Simulation summary

Compound  Case  Theory  Remark  ZPE(TS) − ZPE(adsorbed reactant) [eV]  ZPE correction to the transition-state energy relative to the separated reactants [eV]  ZPE correction to the reactant adsorption energy [eV]  ZPE(separated products) − ZPE(separated reactants) [eV]
(101) face of α-cristobalite SiO2 carrying 4.9 NH2 per nm²  etch step (*O)SiF3 + HF(g) → *OH + SiF4(g) (HF breaking the last Si-O back bond; once the site has reacted with 2 HF), 1.63 nm² cell  r²SCAN+rVV10  the surface is metastable, as it has a lower form  -0.06  -0.02  0.05  0.07